First-principles data

formula; case; method; result
the first transition state in the aqueous cleavage of the Si-O bond of Si(OH)2-O in the ring Si(OH)2O(SiH2O)3 (a cluster model of SiO2) by HO2⁻ (keeping its O-O bond); "3 further explicit waters, etchant at 1 mol/L, associative path; at this point: Si-O forms"; B3LYP-D4/C-PCM; "Si-O distance (bond to the leaving group) 1.682 Å; magnitude of the imaginary frequency 127 cm-1; Si-O distance (forming bond) 2.328 Å; angle between the forming bond and the bond to the leaving group 177 degrees"
IM3 of F⁻-mediated Si-O bond scission in the SiF₃-OSiH₃ cluster (SiO₂ model) in aqueous solution; "1 further explicit water, etchant at 1 mol/L, associative path; at this point: adduct"; B3LYP-D4/C-PCM; Si-O distance (bond to the leaving group) 2.061 Å
the second transition state in the aqueous cleavage of the Si-O bond of Si(CH3)2(OH)-OSi(OH)3 (a cluster model of a low-k organosilicate) by HF with H3PO4; "3 further explicit waters, etchant at 1 mol/L, its parts already together, associative path; at this point: H transfer"; B3LYP-D4/C-PCM; "Si-O distance (bond to the leaving group) 1.836 Å; magnitude of the imaginary frequency 604 cm-1"
fourth intermediate in the aqueous cleavage of the Si-O bond of SiF3-OSiH3 (a cluster model of SiO2) by NH2OH (by its O); "3 further explicit waters, etchant at 1 mol/L, associative path; at this point: adduct"; B3LYP-D4/C-PCM; Si-O distance (bond to the leaving group) 1.796 Å
third transition state in the aqueous cleavage of the Si-O bond of SiF3-OAl(OH)2(H2O) (a cluster model of a silicate of Al) by H3PO4; "3 further explicit waters, etchant at 1 mol/L, associative path; at this point: Si-O forms"; B3LYP-D4/C-PCM; "Si-O distance (bond to the leaving group) 1.783 Å; magnitude of the imaginary frequency 30 cm-1; Si-O distance (forming bond) 3.290 Å; angle between the forming bond and the bond to the leaving group 71 degrees"
first transition state in the aqueous cleavage of the Si-O bond of Si(OH)3-OPO(OH)2 (a cluster model of phosphosilicate glass) by HO2⁻ (keeping its O-O bond); "3 further explicit waters, etchant at 1 mol/L, associative path; at this point: Si-O forms and 2 H transfers"; B3LYP-D4/C-PCM; "Si-O distance (bond to the leaving group) 1.687 Å; magnitude of the imaginary frequency 211 cm-1; Si-O distance (forming bond) 1.913 Å; angle between the forming bond and the bond to the leaving group 91 degrees"
the first transition state in the aqueous cleavage of the Si-O bond of Si(OSiH3)3-OH (a cluster model of SiO2) by water (helped by ethylenediamine); "3 further explicit waters, etchant at 1 mol/L, associative path; at this point: Si-O forms and H transfer"; B3LYP-D4/C-PCM; "Si-O distance (bond to the leaving group) 1.632 Å; magnitude of the imaginary frequency 111 cm-1; Si-O distance (forming bond) 2.247 Å; angle between the forming bond and the bond to the leaving group 86 degrees"
first transition state in the aqueous cleavage of the Si-O bond of Si(OH)3-OB(OH)3⁻ (a cluster model of borosilicate glass) by H3PO4 with H3O⁺; "3 further explicit waters, etchant at 1 mol/L, its parts already together, associative path; at this point: Si-O forms"; B3LYP-D4/C-PCM; "Si-O distance (bond to the leaving group) 1.653 Å; magnitude of the imaginary frequency 112 cm-1; Si-O distance (forming bond) 2.147 Å; angle between the forming bond and the bond to the leaving group 85 degrees"
first intermediate in the aqueous cleavage of the Si-O bond of SiF-O at a corner of the cube Si8O12, whose other corners bear H (a cluster model of SiO2) by HF; "3 further explicit waters, etchant at 1 mol/L, associative path; at this point: adduct"; B3LYP-D4/C-PCM; Si-O distance (bond to the leaving group) 1.666 Å
third intermediate in the aqueous cleavage of the Si-O bond of SiF3-OSiH3 (a cluster model of SiO2) by NH2OH (by its O); "3 further explicit waters, etchant at 1 mol/L, associative path; at this point: adduct"; B3LYP-D4/C-PCM; Si-O distance (bond to the leaving group) 1.719 Å
second transition state in the aqueous cleavage of the Si-O bond of Si(OH)3-OH by water (helped by acetic acid); "3 further explicit waters, etchant at 1 mol/L, associative path; at this point: Si-O breaks"; B3LYP-D4/C-PCM; "Si-O distance (bond to the leaving group) 2.288 Å; magnitude of the imaginary frequency 162 cm-1"
second transition state in the aqueous cleavage of the Si-O bond of Si(NH2)2(OH)-OSiH3 (a cluster model of silicon oxynitride) by H2F3⁻; "3 further explicit waters, etchant at 1 mol/L, associative path; at this point: H transfer"; B3LYP-D4/C-PCM; "Si-O distance (bond to the leaving group) 1.656 Å; magnitude of the imaginary frequency 969 cm-1"
the second intermediate in the aqueous cleavage of the Si-O bond of Si(NH2)3-OSiH3 (a cluster model of silicon oxynitride) by H3PO4 with H3O⁺; "3 further explicit waters, etchant at 1 mol/L, its parts already together, associative path; at this point: adduct"; B3LYP-D4/C-PCM; Si-O distance (bond to the leaving group) 1.613 Å
transition state 2 of the Si(OH)₂F-OSiH₃ + HF₂⁻ reaction in aqueous solution (Si–O scission, cluster model of SiO₂); "4 further explicit waters, etchant at 1 mol/L, associative path; at this point: H transfer"; B3LYP-D4/C-PCM; "Si-O distance (bond to the leaving group) 1.886 Å; magnitude of the imaginary frequency 151 cm-1"
TS2 for cleavage of the Si–O bond of the SiO₂ model cluster SiF₃-OSi(OH)₃ by HF in water; "6 further explicit waters, etchant at 1 mol/L, associative path; at this point: Si-O forms"; B3LYP-D4/C-PCM; "Si-O distance (bond to the leaving group) 1.678 Å; magnitude of the imaginary frequency 66 cm-1; Si-O distance (forming bond) 2.757 Å; angle between the forming bond and the bond to the leaving group 78 degrees"
product complex of the gas-phase ligand exchange Rh(hfac)(CO)2 + SiH2Cl2 → RhH(CO)2 + SiHCl2OC(CF3)(CHC(CF3)(O)); "singlet; hfac: hexafluoroacetylacetonate"; ωB97X-D3(BJ); "Si-O distance (bond that the reaction forms) 1.64 Å; Si-O Mayer bond order (bond that the reaction forms) 1.12"